Relaxed structures from a DFT study of Ti on Ga's site next to a vacancy of Ga in Ga2O3 (C2/m); on the Ga site with 4 O at a mean 1.84 Å and the Ga site with 4 O at a mean 1.84 Å

They can include metastable forms, forms that only their symmetry keeps from distorting, and reference structures, such as a clean host or a free molecule. Many lattices were held, and may come from another functional. Learned potentials proposed many of the starting structures, and made any amorphous part.

A supercell with the defect (66 Ga, 102 O and 1 Ti atoms, charge +1, net moment 1 μB), relaxed in HSE06:
169
Lattice="-3.3507 -4.5598 -11.2842 -1.3888 -12.1593 5.641 -10.8679 6.0797 -5.6454" pbc="T T T"
Ga -13.493 -1.432 -15.265
O -13.082 -4.571 -13.498
O -13.083 -1.507 -13.488
O -13.047 1.514 -13.457
Ga -10.174 -0.001 -12.957
Ga -10.168 -3.052 -12.946
O -9.164 -4.559 -12.661
O -9.194 -1.521 -12.665
Ga -13.403 -3.052 -12.35
Ga -13.422 -6.087 -12.336
Ga -13.425 -0.041 -12.28
O -11.513 -6.081 -11.664
O -11.523 -3.037 -11.658
O -11.529 0.026 -11.669
O -5.29 -4.579 -11.505
O -13.527 -7.602 -10.931
O -7.459 -6.067 -10.917
O -13.578 -4.571 -10.93
O -7.465 -3.057 -10.928
O -13.571 -1.521 -10.913
Ga -11.697 -4.563 -10.253
Ga -11.733 -10.647 -10.228
Ga -11.666 -7.597 -10.245
Ga -5.656 -6.085 -10.154
Ga -5.647 -3.035 -10.217
Ga -11.682 -1.526 -10.231
Ga -11.682 1.515 -10.224
O -3.671 -6.018 -9.967
O -9.77 -7.609 -9.914
O -9.793 -4.559 -9.914
O -9.775 -1.514 -9.927
O -9.773 1.521 -9.929
Ga -8.781 -9.132 -9.626
Ga -8.81 -6.076 -9.626
Ga -8.809 -3.043 -9.626
Ga -8.783 0.004 -9.626
O -12.036 -12.16 -9.089
O -12.037 -9.125 -9.094
O -12.022 -6.083 -9.089
O -12.027 -3.043 -9.085
O -5.874 -1.528 -9.073
O -12.018 0.001 -9.082
O -11.999 3.065 -9.095
O -5.905 -7.607 -9.049
O -5.944 -4.538 -9.026
O -8.323 -12.158 -7.857
O -8.325 -9.123 -7.851
O -8.332 -6.075 -7.857
O -8.342 -3.032 -7.854
O -8.34 0.012 -7.85
Ga -5.494 -13.733 -7.291
Ga -5.425 -10.666 -7.298
Ga -11.546 -9.121 -7.331
Ga -5.426 -7.616 -7.281
Ga -11.552 -6.075 -7.325
Ga -5.444 -4.563 -7.276
Ga -11.559 -3.024 -7.317
Ga -5.436 -1.519 -7.294
Ga -11.557 0.039 -7.306
Ga -11.592 3.129 -7.314
O -4.43 -3.049 -7.062
O -4.471 -12.21 -7.014
O -10.574 -10.642 -7.024
O -4.446 -9.136 -7
O -10.575 -7.6 -7.016
O -4.439 -6.077 -7.031
O -10.584 -4.55 -6.995
O -10.585 -1.498 -7.023
O -10.596 1.582 -7.033
O -10.542 4.62 -6.967
Ga -8.682 -13.669 -6.701
Ga -8.658 -10.643 -6.692
Ga -8.655 -7.601 -6.702
Ga -8.664 -4.554 -6.697
Ga -8.674 -1.51 -6.694
Ga -8.688 1.53 -6.685
Ga -2.561 -3.015 -6.636
O -6.821 -13.678 -6.004
O -6.768 -10.648 -6.002
O -12.909 -9.135 -6.041
O -6.772 -7.598 -6
O -12.902 -6.093 -6.042
O -6.781 -4.556 -5.993
O -6.781 -1.523 -6.01
O -6.783 1.523 -6.008
Ti -10.866 5.889 -5.649
O -8.832 -12.158 -5.277
O -8.824 -9.118 -5.285
O -8.826 -6.078 -5.295
O -2.709 -4.547 -5.252
O -8.839 -3.04 -5.28
O -2.699 -1.503 -5.261
O -8.84 0.009 -5.286
O -8.819 3.055 -5.292
Ga -13.042 -7.628 -4.656
Ga -6.923 -12.165 -4.603
Ga -6.936 -9.126 -4.591
Ga -6.942 -6.082 -4.587
Ga -6.951 -3.038 -4.589
Ga -6.951 0.003 -4.597
Ga -6.946 3.032 -4.593
O -5.009 -15.208 -4.538
O -5.005 -12.21 -4.265
O -5.025 -9.133 -4.262
O -11.164 -7.592 -4.263
O -5.025 -6.087 -4.276
O -5.027 -3.039 -4.288
O -11.158 -1.5 -4.281
O -5.035 0.001 -4.268
O -11.138 1.581 -4.265
O -11.183 -4.563 -4.222
Ga -3.985 -13.737 -3.998
Ga -4.049 -10.667 -3.983
Ga -10.171 -9.124 -4.007
Ga -4.046 -7.611 -3.967
Ga -10.164 -6.074 -4.013
Ga -4.052 -4.562 -3.961
Ga -10.184 -3.025 -3.996
Ga -4.058 -1.519 -3.965
Ga -10.182 0.036 -3.989
O -7.264 -10.652 -3.438
O -7.27 -7.604 -3.43
O -7.269 -4.56 -3.429
O -7.281 -1.519 -3.438
O -7.29 1.517 -3.433
O -9.663 -6.061 -2.265
O -3.619 -13.709 -2.213
O -3.589 -10.641 -2.206
O -9.694 -9.13 -2.238
O -3.576 -7.598 -2.199
O -3.574 -4.555 -2.199
O -9.738 -3.049 -2.22
O -3.567 -1.518 -2.201
O -3.572 1.518 -2.202
Ga -6.831 -10.641 -1.659
Ga -6.789 -7.597 -1.661
Ga -6.792 -4.563 -1.661
Ga -6.812 -1.511 -1.664
O -5.84 -12.161 -1.363
O -5.829 -9.129 -1.36
O -5.807 -6.08 -1.371
O -5.825 -3.034 -1.375
Ga -3.93 -12.157 -1.069
Ga -3.923 -9.114 -1.053
Ga -9.945 -7.607 -1.133
O -11.987 -4.569 -1.115
Ga -9.958 -4.558 -1.077
Ga -3.869 -0.001 -1.064
Ga -3.902 -6.074 -1.035
Ga -3.918 -3.041 -1.039
O -2.033 -9.12 -0.367
O -8.142 -7.587 -0.371
O -2.024 -6.068 -0.356
O -8.141 -4.58 -0.364
O -2.044 -3.021 -0.354
O -10.317 -6.1 0.212
O -4.08 -10.665 0.384
O -4.079 -7.606 0.376
O -4.081 -4.556 0.372
Ga -2.187 -10.601 0.989
Ga -2.177 -4.547 1.046
Ga -2.199 -7.586 1.066
O -6.423 -9.119 1.374
O -6.437 -6.08 1.368
Ga -5.441 -10.637 1.668
Ga -5.443 -7.592 1.655
O -2.558 -12.157 2.166
O -2.513 -9.139 2.212
O -2.522 -6.068 2.21

A supercell with the defect (66 Ga, 102 O and 1 Ti atoms, charge +1, net moment 3 μB), relaxed in HSE06:
169
Lattice="-3.3507 -4.5598 -11.2842 -1.3888 -12.1593 5.641 -10.8679 6.0797 -5.6454" pbc="T T T"
Ga -13.493 -1.432 -15.265
O -13.082 -4.571 -13.498
O -13.083 -1.507 -13.488
O -13.047 1.514 -13.457
Ga -10.174 -0.001 -12.957
Ga -10.168 -3.052 -12.946
O -9.164 -4.559 -12.661
O -9.194 -1.521 -12.665
Ga -13.403 -3.052 -12.35
Ga -13.422 -6.087 -12.336
Ga -13.425 -0.041 -12.28
O -11.513 -6.081 -11.664
O -11.523 -3.037 -11.658
O -11.529 0.026 -11.669
O -5.29 -4.579 -11.505
O -13.527 -7.602 -10.931
O -7.459 -6.067 -10.917
O -13.578 -4.571 -10.93
O -7.465 -3.057 -10.928
O -13.571 -1.521 -10.913
Ga -11.697 -4.563 -10.253
Ga -11.733 -10.647 -10.228
Ga -11.666 -7.597 -10.245
Ga -5.656 -6.085 -10.154
Ga -5.647 -3.036 -10.217
Ga -11.682 -1.526 -10.231
Ga -11.682 1.515 -10.224
O -3.671 -6.018 -9.967
O -9.77 -7.609 -9.914
O -9.793 -4.559 -9.914
O -9.775 -1.514 -9.927
O -9.773 1.521 -9.929
Ga -8.781 -9.132 -9.626
Ga -8.81 -6.076 -9.626
Ga -8.809 -3.043 -9.626
Ga -8.783 0.004 -9.626
O -12.036 -12.16 -9.089
O -12.037 -9.125 -9.094
O -12.022 -6.083 -9.089
O -12.027 -3.043 -9.085
O -5.874 -1.528 -9.072
O -12.018 0.001 -9.082
O -11.999 3.065 -9.095
O -5.905 -7.607 -9.049
O -5.944 -4.538 -9.026
O -8.323 -12.158 -7.857
O -8.325 -9.123 -7.851
O -8.332 -6.075 -7.857
O -8.342 -3.032 -7.854
O -8.34 0.012 -7.85
Ga -5.494 -13.733 -7.291
Ga -5.425 -10.666 -7.298
Ga -11.546 -9.121 -7.331
Ga -5.426 -7.616 -7.281
Ga -11.552 -6.075 -7.325
Ga -5.444 -4.563 -7.276
Ga -11.559 -3.024 -7.317
Ga -5.436 -1.518 -7.294
Ga -11.557 0.039 -7.306
Ga -11.592 3.129 -7.314
O -4.43 -3.049 -7.062
O -4.471 -12.209 -7.014
O -10.574 -10.642 -7.024
O -4.446 -9.136 -7
O -10.575 -7.6 -7.016
O -4.439 -6.077 -7.031
O -10.584 -4.55 -6.995
O -10.585 -1.498 -7.023
O -10.596 1.582 -7.033
O -10.542 4.619 -6.967
Ga -8.682 -13.669 -6.701
Ga -8.658 -10.643 -6.692
Ga -8.655 -7.601 -6.702
Ga -8.664 -4.555 -6.697
Ga -8.674 -1.51 -6.695
Ga -8.688 1.53 -6.685
Ga -2.561 -3.015 -6.636
O -6.821 -13.678 -6.004
O -6.768 -10.648 -6.002
O -12.909 -9.135 -6.041
O -6.772 -7.598 -6
O -12.901 -6.093 -6.042
O -6.781 -4.556 -5.993
O -6.781 -1.523 -6.01
O -6.783 1.523 -6.008
Ti -10.866 5.889 -5.649
O -8.832 -12.158 -5.277
O -8.824 -9.118 -5.285
O -8.826 -6.078 -5.295
O -2.709 -4.547 -5.252
O -8.839 -3.04 -5.28
O -2.699 -1.503 -5.261
O -8.84 0.009 -5.286
O -8.819 3.055 -5.292
Ga -13.042 -7.628 -4.656
Ga -6.923 -12.165 -4.603
Ga -6.936 -9.126 -4.591
Ga -6.942 -6.082 -4.587
Ga -6.951 -3.038 -4.589
Ga -6.951 0.003 -4.597
Ga -6.946 3.032 -4.593
O -5.009 -15.208 -4.538
O -5.005 -12.21 -4.265
O -5.025 -9.133 -4.262
O -11.164 -7.592 -4.263
O -5.025 -6.087 -4.276
O -5.027 -3.039 -4.288
O -11.158 -1.5 -4.281
O -5.035 0.001 -4.268
O -11.138 1.581 -4.265
O -11.183 -4.563 -4.222
Ga -3.985 -13.737 -3.998
Ga -4.049 -10.667 -3.983
Ga -10.171 -9.124 -4.007
Ga -4.046 -7.611 -3.967
Ga -10.164 -6.074 -4.013
Ga -4.052 -4.563 -3.961
Ga -10.184 -3.025 -3.996
Ga -4.058 -1.519 -3.965
Ga -10.182 0.036 -3.989
O -7.264 -10.652 -3.438
O -7.27 -7.604 -3.43
O -7.269 -4.56 -3.429
O -7.281 -1.519 -3.438
O -7.29 1.517 -3.433
O -9.663 -6.061 -2.265
O -3.619 -13.709 -2.213
O -3.589 -10.641 -2.206
O -9.694 -9.13 -2.238
O -3.576 -7.598 -2.199
O -3.574 -4.555 -2.199
O -9.738 -3.049 -2.22
O -3.567 -1.518 -2.201
O -3.572 1.518 -2.202
Ga -6.831 -10.641 -1.659
Ga -6.789 -7.597 -1.661
Ga -6.792 -4.563 -1.661
Ga -6.812 -1.511 -1.664
O -5.84 -12.161 -1.363
O -5.829 -9.129 -1.36
O -5.807 -6.08 -1.371
O -5.825 -3.034 -1.375
Ga -3.93 -12.157 -1.069
Ga -3.923 -9.114 -1.053
Ga -9.945 -7.607 -1.133
O -11.987 -4.569 -1.116
Ga -9.958 -4.558 -1.077
Ga -3.869 -0.001 -1.064
Ga -3.902 -6.074 -1.035
Ga -3.918 -3.041 -1.039
O -2.033 -9.12 -0.367
O -8.142 -7.587 -0.371
O -2.024 -6.068 -0.356
O -8.141 -4.58 -0.364
O -2.044 -3.021 -0.354
O -10.317 -6.1 0.212
O -4.08 -10.665 0.384
O -4.079 -7.606 0.376
O -4.081 -4.556 0.372
Ga -2.187 -10.601 0.989
Ga -2.177 -4.547 1.046
Ga -2.199 -7.586 1.066
O -6.423 -9.119 1.374
O -6.437 -6.08 1.368
Ga -5.441 -10.637 1.668
Ga -5.443 -7.592 1.655
O -2.558 -12.157 2.166
O -2.513 -9.139 2.212
O -2.522 -6.068 2.21
